Crystal; Case; Theory; Remark; Mean tilt of the tails from the surface normal [degrees]
bare monoclinic HfO2(-111); ordered monolayer of the thiol C10H5F17S (R-SH → RS* + H*, R = 1H,1H,2H,2H-perfluorodecyl, H* on a surface anion), 3.44 molecules per nm², 3 per cell; rev-vdW-DF2; "this kind of calculation missed its lab check; such tilts were far too large; protons moved, so the layer isn't quite the equation's product"; 33.7
bare rutile TiO2(110); ordered monolayer of the phosphonic acid C12H27O3P (R-PO(OH)2 → RPO3H* + H*, R = dodecyl, H* on a surface anion), 3.49 molecules per nm², 2 per cell; rev-vdW-DF2; "this kind of calculation missed its lab check; sensitive to the slab's thickness; such tilts were far too large; protons moved, so the layer isn't quite the equation's product"; 52
α-Al2O3 (surface orientation (0001), no adsorbates); ordered monolayer of the carboxylic acid C12H24O2 (R-COOH → RCOO* + H*, R = undecyl, H* on a surface anion), grafting density 3.41 molecules/nm², 2 per simulation cell; rev-vdW-DF2; "this kind of calculation missed its lab check; such tilts were far too large"; 54
clean Cu(100); ordered monolayer of the thiol C6H6S (R-SH → RS* + ½ H2, R = phenyl), grafting density 3.94 molecules/nm², 2 per simulation cell; rev-vdW-DF2; "this kind of calculation missed its lab check; without the metal adatoms that real thiolates bind; such tilts were far too large"; 11
bare (10-10)-oriented AlN surface; ordered monolayer of the thiol C12H26S (R-SH → RS* + H*, R = dodecyl, H* on a surface anion), grafting density 2.59 molecules/nm², 2 per simulation cell; rev-vdW-DF2; "this kind of calculation missed its lab check; such tilts were far too large"; 63
clean Mo(110); ordered monolayer of the thiol C12H10S (R-SH → RS* + ½ H2, R = biphenyl-4-yl), grafting density 4.77 molecules/nm², 2 per simulation cell; rev-vdW-DF2; "this kind of calculation missed its lab check; such tilts were far too large"; 14.5
bare (100)-oriented TiN surface; ordered monolayer of the phosphonic acid C6H7O3P (R-PO(OH)2 → RPO3* + H2, R = phenyl), grafting density 3.2 molecules/nm², 2 per simulation cell; rev-vdW-DF2; "this kind of calculation missed its lab check; such tilts were far too large"; 4
Si(100)-(2×1), with one H on each dimer atom; ordered monolayer of the alkene C8H8 (Si-H* + R-CH=CH2 → Si-CH2CH2R*, R = phenyl), 3.38 molecules per nm², 2 per cell; rev-vdW-DF2; "this kind of calculation missed its lab check; such tilts were far too large"; 23.5
bare monoclinic ZrO2(-111) substrate; ordered monolayer of the carboxylic acid C19H38O2 (R-COOH → RCOO* + H*, R = octadecyl, H* on a surface anion), grafting density 4.51 molecules/nm², 2 per simulation cell; rev-vdW-DF2; "this kind of calculation missed its lab check; such tilts were far too large"; 42
clean Ru(0001); ordered monolayer of the alkyne C20H38 (R-C≡CH → RCC* + ½ H2, R = octadecyl), grafting density 4.54 molecules/nm², 2 per simulation cell; rev-vdW-DF2; "this kind of calculation missed its lab check; such tilts were far too large"; 38
bare (111)-oriented Cu2O surface; ordered monolayer of the thiol C6H5F9S (R-SH → RS* + H*, R = 1H,1H,2H,2H-perfluorohexyl, H* on a surface anion), grafting density 2.15 molecules/nm², 2 per simulation cell; rev-vdW-DF2; "this kind of calculation missed its lab check; such tilts were far too large; a non-stoichiometric surface may be more stable; includes a rearrangement of the surface"; 63
bare wurtzite ZnO(10-10); ordered monolayer of the thiol C8H18S (R-SH → RS* + H*, R = octyl, H* on a surface anion), 3.98 molecules per nm², 2 per cell; rev-vdW-DF2; "this kind of calculation missed its lab check; such tilts were far too large"; 45.5